First-principles data

compound  symmetry  case  theory  remark  result  measured
HfTi2N3  I4/mmm  neutral V_N center (next to 1 Hf and 5 Ti), 30-atom cell, from the pure elements  PBE  -  energy of formation 2.87 eV  -
In6As5Sb  Pm  -  BLYP+D3  -  theoretical energy separation between the highest filled and lowest empty states 0.000 eV  -
(001) rocksalt sodium bromide surface  Fm-3m  12.1 Å film  PBE  -  IP 6.42 eV  -
CuPt-ordered InGaAs2  R3m  -  HSEsol  -  theoretical largest energy gap near the Fermi level 0.343 eV; theoretical energy separation between the highest filled and lowest empty states 0.343 eV  Ga0.5In0.5As (alloy, F-43m): band gap 0.81 eV
LiCu2Cd  P63/mmc  (10-10) surface, 11.0 Å film  PBE  -  density of states within about 0.2 eV of the Fermi energy 0.328 states/eV per atom  -
(11-20) Zn2SSe surface  P3m1  5.8 Å film  PBEsol  -  mean nearest-neighbor separation 2.301 Å; film thickness (nucleus to nucleus) 4.304 Å; shortest nearest-neighbor distance 2.240 Å  -
LiGaS2 (lithium thiogallate)  Pmn2_1  -  MACE-MPA-0+D3(BJ) (machine-learned potential)  -  K0 52 GPa  -
(11-20) NaSnN surface  P6_3mc  6.6 Å film  r²SCAN  doubtful: it includes the strain energy of another functional's geometry  surface energy per unit area 0.88 J/m^2  -
Cd3Hg3S3Te2Se  P31m  -  Stillinger-Weber (force field)  -  isotropic shear modulus μ (Hill approximation) 23.64 GPa; isotropic Young's modulus in the Voigt–Reuss–Hill (VRH) scheme 61.65 GPa; maximum zone-centre vibrational frequency of the computational cell 349.9 cm⁻¹; formation energy referenced to the P3m1 phases of CdHgSSe and CdHgSTe -0.181 meV per atom  -
Si3CGe2  Cm  neutral C_Ge center, 30-atom cell  LDA  -  density of states within about 0.4 eV of the Fermi energy 0.075 states/eV per atom  -
(110) FeGa surface  Pm-3m  10.2 Å film  r²SCAN  -  work function Φ 4.66 eV  -
GeBiAsSe4  -  two-dimensional crystal  r2SCAN+rVV10  -  theoretical electronic band gap 0.17 eV  -
SrMgCuSb2  P3m1  Si substituting for Sb (next to 1 Cu and 3 Mg), 1 in 12  PBEsol  -  unit-cell parameter a 4.415 Å; cell length c 7.837 Å; mean dopant–neighbour distance over the 4 closest atoms 2.546 Å; lattice volume change on a per-atom basis -1.407 %  -
HfGe2 (hafnium digermanide)  -  thin film exposing the (001) face, about 9 Å thick, with Lu for the outermost Hf  PBEsol  -  density of states within about 0.2 eV of the Fermi energy 0.468 states/eV per atom  -
Fe3Sn  Fm-3m  neutral Fe-on-Sn antisite, 32-atom cell, Sn-rich  LDA  doubtful: it includes the strain energy of another functional's geometry  energy of formation 0.25 eV  -
ZnAl2  Immm  Ga_Al center, 1 in 18  PBEsol  doubtful  substitution energy 0.02 eV  -